formula & space group & method & r²SCAN energy gap without spin-orbit interaction [eV] & measured \\
\hline
CeCl2F2 & Cmmm & r2SCAN meta-GGA & 1.10 & - \\
C16H18CdN12O2S2 & P-1, triclinic & r2SCAN meta-GGA & 3.17 & - \\
Sr6Br7Cl5 & Amm2, orthorhombic & r2SCAN meta-GGA & 5.36 & - \\
Mo3CsBr3Cl4 & P-31c, trigonal & r2SCAN meta-GGA & 2.92 & - \\
InSiAs & Imm2, orthorhombic & r2SCAN meta-GGA & 0.86 & - \\
K2FrAs & Fm-3m, cubic & r2SCAN meta-GGA & 1.23 & - \\
AcBa2NaTe4 & P2/m, monoclinic & r2SCAN meta-GGA & 1.46 & - \\
SnScCuTeSe2 & Cmcm, orthorhombic & r2SCAN meta-GGA & 0.08 & - \\
HfLa2CaO6 & P21/c, monoclinic & r2SCAN meta-GGA & 4.97 & - \\
C14H10Cl2N2O & P-1, triclinic & r2SCAN meta-GGA & 2.87 & - \\
Tl2PbSe2O8 & R-3m, rhombohedral & r2SCAN meta-GGA & 3.96 & - \\
ZnRh2O4 & Fd-3m & r2SCAN meta-GGA & 1.38 & band gap 2.2 eV (spinel, approximate value) \\
NaHSe2 & P1 & r2SCAN meta-GGA & 1.49 & - \\
KLi2Bi & Pmmn & r2SCAN meta-GGA & 0.80 & - \\
ordered SrSe0.8S0.2 & I4/mmm, tetragonal & r2SCAN meta-GGA & 2.65 & - \\
AgYCaSe2S & Cmcm, orthorhombic & r2SCAN meta-GGA & 1.76 & - \\
YLa2Rb3Se6 & C2/m, monoclinic & r2SCAN meta-GGA & 2.53 & - \\
TaInTl2Cl8 & P2/m, monoclinic & r2SCAN meta-GGA & 0.92 & - \\
C6H6N2OS2 & P21, monoclinic & r2SCAN meta-GGA & 1.92 & - \\
Cs4K2BiAs & P-6m2 & r2SCAN meta-GGA & 0.38 & - \\
Li2Fr2GeO4 & P-1, triclinic & r2SCAN meta-GGA & 3.73 & - \\
orthorhombic SiS2 & - & r2SCAN meta-GGA & 3.13 & - \\
NaYAt4 & P2/m & r2SCAN meta-GGA & 2.27 & - \\
NbK3F8 & P63mc, hexagonal & r2SCAN meta-GGA & 3.47 & - \\